DFT results

Compound & Symmetry & Case & Method & Remark & Result \\
\hline
orthorhombic In5As3S3 & Pmm2, orthorhombic & - & r²SCAN + SOC & The undoped crystal's own electrons and holes change the coefficient by 10 μV/K or more up to 10¹⁸ per cm³ at 900 K, and the second set's often at heavier doping and lower temperature too. Those values hang on the gap, and on giving electrons and holes the same relaxation time. r2SCAN usually makes a gap too narrow. HSE06 gives these bands a gap of 0.98 eV & thermoelectric power of the undoped crystal at 600 K -236 uV/K; thermoelectric power of the undoped crystal at 900 K -195 uV/K \\
Sn2P2S6 & R-3 & - & r²SCAN + SOC & - & ratio of a-axis electrical conductivity to relaxation time at 900 K without doping 0.0011 ×10¹⁸ per Ω m s; undoped electrical conductivity over relaxation time along the c axis at 900 K 0.00024 ×10¹⁸ per Ω m s \\
ε-Tm2S3 & - & - & r2SCAN & - & frequency of the highest phonon mode 343 cm-1; average phonon frequency 182 cm-1; Debye temperature ΘD based on the mean phonon frequency ⟨ω⟩ 350 K; largest gap in the vibrational density of states (VDOS) 43 cm-1; zero-point energy correction 33.9 meV atom⁻¹; specific isochoric heat capacity cv at T = 298 K 0.266 J/g·K \\
orthorhombic La3SbN2 & Pmmn, orthorhombic & - & r²SCAN + SOC & The undoped crystal's own electrons and holes change the coefficient by 10 μV/K or more up to 10¹⁸ per cm³ at 300 K, up to 10¹⁹ at 600 K and up to 10²⁰ at 900 K, and the second set's often at heavier doping and lower temperature too. Those values hang on the gap, and on giving electrons and holes the same relaxation time. r2SCAN usually makes a gap too narrow. HSE06 gives these bands a gap of 0.25 eV & intrinsic carrier concentration ni at T = 300 K 4.9e+17 cm⁻³; intrinsic carrier concentration ni at T = 600 K 5.6e+18 cm⁻³; intrinsic carrier concentration ni at T = 900 K 1.7e+19 cm⁻³ \\
CaTaSbO6 & P-31c & at 600 K & r2SCAN & - & lattice thermal conductivity 3.2 W/(m K); isotopically pure κph 3.2 W/(m K); lattice thermal conductivity of a polycrystal with 100 nm grains 2.5 W/(m K); lattice thermal diffusivity 1.1 mm²/s; constant-volume heat capacity 2.85 MJ/(m³ K); heat-capacity-weighted phonon–phonon linewidth in per cent of frequency 3.6 \\
NiCO4 & P21 & - & r²SCAN+U and HSE06 & - & band center of the strongest IR absorption 1316 cm-1; intensity of the strongest IR band 1730 km/mol; combined IR intensity of all vibrational modes 4128 km/mol; highest infrared-active longitudinal optical mode frequency 1645 cm-1 \\
ScPtGe & Pnma & - & r2SCAN & - & ħω_ph at 50% of cumulative ρ(77 K) 11 meV \\
monoclinic AgLa2P2O & C2/m, monoclinic & electrons & HSE06 + SOC & - & thermoelectric power at 900 K and a carrier density of 1e+18 cm⁻³ -61 uV/K; thermoelectric power at 900 K and a carrier density of 1e+19 cm⁻³ -329 uV/K; thermoelectric power at 900 K and a carrier density of 1e+20 cm⁻³ -215 uV/K; thermoelectric power at 900 K and a carrier density of 1e+21 cm⁻³ -70 uV/K \\